Computed values

At the HSE06 ΔSCF on r2SCAN geometries level, Pd_Ga in CuAu-I ordered In0.5Ga0.5As (space group P-4m2) (In and Ga in alternate (001) planes (the real alloy is mostly random), charge -1, atom: As with 1 Ga at 2.42 Å, 1 Pd at 2.47 Å and 2 In at 2.62 Å, 2.5 Å from the defect) (remark: such values missed their lab check; one k-point can split like atoms by about 0.3 eV) shows a core-level As 3d binding-energy shift (relative to the perfect crystal) of -0.51 eV.

At the HSE06 ΔSCF on r2SCAN geometries level, the Li_i-Ga_As associate in zinc-blende GaAs (space group F-43m) (charge -1, atom: As with 4 Ga at 2.45 to 2.54 Å and 1 Li at 2.56 Å, 2.6 Å from the defect) (remark: such values missed their lab check; one k-point can split like atoms by about 0.3 eV) shows a core-level As 3d binding-energy shift (relative to the perfect crystal) of -0.24 eV.

According to HSE06 ΔSCF, an As atom (bonded to 1 As at 2.51 Å and 2 Ga at 2.52 to 2.56 Å; 0.0 Å from the defect's centre; 0.8 Å into the GaAs from the interface) at an As dangling bond (backed by two Ga) (charge +1; 0.8 Å into the GaAs from the interface) in a stack of As-terminated GaAs(001)/Al2O3 heterostructure (remark: atoms' shifts narrowly missed their lab check; one small model of the interface) has a core-level As 3d binding-energy shift (relative to the mean line inside the GaAs without the defect) of 0.57 eV.

At the PBEsol ΔSCF on HSE06 geometries level, an As atom (bonded to 1 As at 2.49 Å, 1 Ga at 2.53 Å and 2 In at 2.67 Å; 2.4 Å from the defect's centre; 6.9 Å into the In0.5Ga0.5As from the interface) at a Ga vacancy (charge +1; 8.4 Å into the In0.5Ga0.5As from the interface) in a stack of As-terminated In0.5Ga0.5As(001)/Al2O3 heterostructure (remark: atoms' shifts narrowly missed their lab check; one small model of the interface; the alloy is an ordered stand-in; atoms move off their sites) shows a core-level As 3d binding-energy shift (relative to the mean line inside the In0.5Ga0.5As without the defect) of 0.45 eV, an initial-state part of the As 3d shift (relative to the mean line inside the In0.5Ga0.5As without the defect) of 0.54 eV and a final-state (screening) part of the As 3d shift (relative to the mean line inside the In0.5Ga0.5As without the defect) of -0.09 eV.